First-principles data

reaction Ru(cymene)(chd)* + O* → Ru(cyclo[C(CH(CH2)(CH3))CHCHC(CH3)CHCH])(chd)* + OH* on Ru(10-15), chd: 1,3-cyclohexadiene, cymene: p-cymene / r2SCAN+rVV10//rev-vdW-DF2 (remark: this method puts whole depositions too far uphill) / reaction energy (each species adsorbed separately) 0.42 eV
Si(111) capped by a monolayer of H, one on each topmost Si, etch step (*Si)SiBr3 + Br(g) → *Si• + SiBr4(g) (Br• breaking the last Si-Si back bond), 1.15 nm² surface cell / HSE06-D3(BJ)//r2SCAN+rVV10 with a CCSD(T) cluster correction (remark: not checked against measurements; its electronic state is in doubt; without the halogen atom's spin-orbit coupling) / reaction energy (from the separated reactants to the adsorbed products, before desorption) -1.09 eV
surface reaction CH₃C* + O* ⟶ CH₂C* + OH* on the Mo(111) slab / r2SCAN+rVV10//rev-vdW-DF2 (remark: not checked against measurements) / reaction energy (each species adsorbed separately) 0.30 eV
SiBrI₃* → SiI₃* + Br* on the Si-terminated Mo₃Si(110) surface / rev-vdW-DF2 (remark: not checked against measurements) / reaction energy (each species adsorbed separately) -0.38 eV
the reaction cyclo[CH(SiI3)CHCHCHCH]* → (Cp)* + SiI3* on Si-terminated C49-TiSi2(021) (axes a < c < b) / RPBE//rev-vdW-DF2 (remark: not checked against measurements; the surface itself rearranges; an adsorbate has partly split) / reaction energy (each species adsorbed separately) -0.12 eV
amorphous HfO2 with 6.7 OH per nm², reaction triazole → C2H2N3* + H* (by N-H scission; triazole = 1,2,4-triazole), 1.19 nm² cell / optB88-vdW//r2SCAN+rVV10 (remark: not checked against measurements; one patch of a glass that a learned potential made) / reaction energy (from the separated reactants to the adsorbed products) -1.12 eV
dissociation of adsorbed CCH₂CH₂CHCCH₂CHC into adsorbed CCH₂CH₂CCCH₂CHC and H on Ir(211) / rev-vdW-DF2 (remark: not checked against measurements) / reaction energy (each species adsorbed separately) -0.63 eV
dissociation of adsorbed CH₃CH(CH₂)OH into adsorbed CH₃CH(CH)OH and H on Co(0001) / r2SCAN+rVV10//rev-vdW-DF2 (remark: not checked against measurements) / reaction energy (each species adsorbed separately) -0.09 eV
a-TiSi₂O₆, reaction Ti-O + H2O → Ti-OH + H-O of one molecule with one Ti-O bond, attack on the Ti of an TiO4 unit at one 1.75 Å bond chosen for a low saddle point, leaving O shared by 2 Ti with a bridging angle of 99° / r2SCAN+rVV10 (remark: this method missed its lab check on reaction energies; a learned potential made the glass; other bonds change too; the search is unsure in glasses with a metal; the attacked bond doesn't fully break; counted from a lower form of the glass) / reaction energy (from the free gas and the empty glass, negative if favourable) -1.27 eV
the reaction CCHCHCC* → CHCHC* + C2* on Al-terminated RuAl(100) / r2SCAN+rVV10//rev-vdW-DF2 (remark: not checked against measurements) / reaction energy (each species adsorbed separately) 0.52 eV
Ta(CH₃)₃Cl₂(a) + H(a) → Ta(CH₃)₃Cl(a) + HCl(a) on Al₃Ta(110) (Al-terminated) / optB88-vdW//rev-vdW-DF2 (remark: this method puts whole depositions too far uphill; an adsorbed state has a lower form, perhaps behind a barrier) / reaction energy (each species adsorbed separately) -0.30 eV
clean (101̄0) facet of wurtzite-structure ZnO, ligand transfer O* + TiF4 → O-TiF3* + F*, which hands F to a top Zn atom (originally bonded to 3 O), 1.34 nm² surface cell / RPBE//r2SCAN+rVV10 (remark: not checked against measurements; the ligand ends on another atom) / reaction energy (from the separated reactants to the product) -0.96 eV
reaction TaNI* → TaN* + I* on N-terminated ε-TaN(10-11) / r2SCAN+rVV10//rev-vdW-DF2 (remark: this method puts whole depositions too far uphill) / reaction energy (each species adsorbed separately) -0.05 eV
a-SiO₂ with a surface OH coverage of 4.1 per nm², reaction O-H* + Ru(EtCp)2 → O-Ru(EtCp)* + EtCpH (Ru(EtCp)2 = bis(ethylcyclopentadienyl)ruthenium) at a full inhibitor layer of HCOOH (bound by HCOOH + OH* → CHO2* + H2O; 4.1 per nm²), less one molecule per cell,, 1.45 nm² supercell / HSE06-D3(BJ)//r2SCAN+rVV10 (remark: not checked against measurements; one patch of a glass that a learned potential made; the slab has a lower form) / reaction energy (from the separated reactants to the adsorbed products) 1.68 eV / reaction energy (from the separated reactants to the separated products) 1.75 eV
decomposition of adsorbed SiBr₃N(CH₃)₂ to adsorbed SiBr₂N(CH₃)₂ and adsorbed Br on silicon-terminated TiSi(210) (indexed with b < c < a) / RPBE//rev-vdW-DF2 (remark: not checked against measurements) / reaction energy (each species adsorbed separately) -1.31 eV
bare W(110), reaction [C4H3N]H* + MoCl5 → [C4H3N]MoCl4* + HCl at a full inhibitor layer of pyrrole (bound by pyrrole → C4H4N* + ½ H2; 4.7 per nm²), 1.48 nm² cell / rev-vdW-DF2//r2SCAN+rVV10 (remark: not checked against measurements; the separated products may be too high) / reaction energy (from the separated reactants to the separated products) -0.42 eV
Rh(PF₃)₄(ads) → Rh(PF₃)₃(ads) + PF₃(ads) on RhSi(011) with Si termination, MnP structure type, axes b < a < c / r2SCAN+rVV10//rev-vdW-DF2 (remark: this method puts whole depositions too far uphill) / reaction energy (each species adsorbed separately) -1.82 eV
HCOOH* dissociation into HCO* and OH* on Ni(111) / optB88-vdW//rev-vdW-DF2 (remark: not checked against measurements) / reaction energy (each species adsorbed separately) -0.19 eV
SiH₃SiH₂SiH₂* → SiH₃SiH₂* + SiH₂* on Si-terminated CoSi₂(111) / RPBE//rev-vdW-DF2 (remark: not checked against measurements; a pose with a barely broken bond is lower; a bond is so stretched that an adsorbate may be little more than its pieces) / reaction energy (each species adsorbed separately) -0.88 eV
a-Al₂O₃ substrate with 7.2 OH per nm² after the Ru(PhEt)(Et-chd) precursor has reacted with a surface O-H group to give bound O-Ru(PhEt)(Et-chd·H), reaction Ru(PhEt)(Et-chd·H)* + H2 → RuH(PhEt)* + Et-chd·H2, 1.11 nm² supercell / r2SCAN+rVV10 (remark: not checked against measurements; one patch of a glass that a learned potential made; the slab has a lower form) / reaction energy (from the separated reactants to the adsorbed products) -1.14 eV / reaction energy (from the separated reactants to the separated products) -0.99 eV / desorption energy of the gaseous product 0.14 eV
hybrid organosilica glass (SiCOH) with CH₂ substituted for one in four bridging oxygens (simulation cell Si₃₂C₁₆O₄₈H₃₂), reaction Si-O + NH3 → Si-NH2 + H-O of one molecule with one Si-O bond, attack at the Si of one SiO2C2 unit, 1.64 Å bond taken as typical, leaving O shared by 2 Si with a bridging angle of 131° / r2SCAN+rVV10 (remark: this method missed its lab check on reaction energies; the glass is a bond-switching model; other bonds change too) / reaction energy (from the free gas and the empty glass, negative if favourable) 1.42 eV
surface reaction Al(CH₂CHCH₂)I₂_ads → AlI₂_ads + CH₂CHCH₂_ads at the Al/Ir-terminated (110) surface of IrAl / optB88-vdW//rev-vdW-DF2 (remark: this method puts whole depositions too far uphill) / reaction energy (each species adsorbed separately) 0.03 eV
amorphous Ta2O5 with 4.7 OH per nm², reaction MoOF4 → MoOF3* + F*, 1.27 nm² cell / optB88-vdW//r2SCAN+rVV10 (remark: not checked against measurements; one patch of a glass that a learned potential made; the slab has a lower form) / reaction energy (from the separated reactants to the adsorbed products) -1.19 eV
amorphous SiOCN (hydrogen content 11 at.%, cell composition Si₄₀O₄₀N₁₈C₁₀H₁₄), reaction Si-N + HF → Si-F + H-N of one molecule with one Si-N bond, one 1.73 Å Si-N bond singled out for a low TS, attacked Si center bearing 3 O and 1 N, outgoing N attached to 1 H and 2 Si with its other bonds 116° and 116° from the one that breaks / r2SCAN on r2SCAN+rVV10 geometries (remark: the same calculation in r2SCAN+rVV10 missed its lab check on reaction energies; the glass is a bond-switching model) / reaction energy (from the free gas and the empty glass, negative if favourable) -0.47 eV
the reaction Al(C2H5)2(Cp)* → Al(C2H5)(Cp)* + C2H5* on Al/Co-terminated CoAl(110) / optB88-vdW//rev-vdW-DF2 (remark: this method puts whole depositions too far uphill) / reaction energy (each species adsorbed separately) -0.26 eV
Cl transfer from adsorbed Al(CH₃CH(CH₂)CH₃)Cl to the Al-terminated γ-TiAl(110) surface leaving adsorbed Al(CH₃CH(CH₂)CH₃) / r2SCAN+rVV10//rev-vdW-DF2 (remark: this method puts whole depositions too far uphill; the slab's lower magnetic state isn't used) / reaction energy (each species adsorbed separately) 0.16 eV
amorphous Si₃N₄ with NH₂ and NH surface densities of 4.3 and 4.3 nm⁻², etch step (*N)3Si(NH2) + HF(g) + NH3(g) → (*N)3SiF + NH3(g) + NH3(g) (HF replacing NH2, with NH3 as the proton's relay), Si site with initial Si-N bond lengths of 1.72, 1.75, 1.77 and 1.77 Å, cleavage of the 1.72 Å bond, 1.16 nm² surface cell / r2SCAN+rVV10 (remark: not checked against measurements; its edge-sharing tetrahedra may be unusually reactive; one patch of a glass that a learned potential made; one site of one small amorphous model; the surface is metastable, as it has a lower form) / reaction energy (from the separated reactants to the separated products) -1.06 eV / reaction energy (from the separated reactants to the adsorbed products, before desorption) -1.73 eV / desorption energy of both gaseous products 0.67 eV
SiH₃* → SiH₂* + H* on the Si-terminated NiSi₂(111) surface / rev-vdW-DF2 (remark: not checked against measurements) / reaction energy (each species adsorbed separately) 0.04 eV
the reaction CH3C* → CH2C* + H* on Ni/Si-terminated NiSi(111) / rev-vdW-DF2 (remark: not checked against measurements) / reaction energy (each species adsorbed separately) -0.26 eV
dimer-reconstructed Ge(100)-(2×1) surface with each dimer atom capped by one Cl, etch step (*Ge)GeCl3 → *GeCl + GeCl2(g) (GeCl2 leaving; once the site has reacted with 2 HCl), 1.28 nm² surface cell / HSE06-D3(BJ)//r2SCAN+rVV10 (remark: not checked against measurements; includes the strain of a crowded layer) / reaction energy (to the adsorbed products, before desorption) 0.19 eV
4H-SiC(0001̄) with bilayer-height steps and H termination away from the reaction site, reaction H(g) + SiH3* → SiH2* + H2(g) (abstraction by a radical) at a surface Si atom at a step's edge, adjacent Si-H group, surface supercell of 2.62 nm² / ωB97M-V//r2SCAN+rVV10 with a CCSD(T) cluster correction (remark: not checked against measurements) / reaction energy (from the separated reactants to the separated products) -0.77 eV / reaction energy (from the separated reactants to the adsorbed products, before desorption) -0.81 eV / desorption energy of the gaseous product 0.04 eV
reaction CH2N* → CH2* + N* on Si-terminated ZrSi2(021) (axes c < a < b) / r2SCAN+rVV10//rev-vdW-DF2 (remark: not checked against measurements) / reaction energy (each species adsorbed separately) -0.66 eV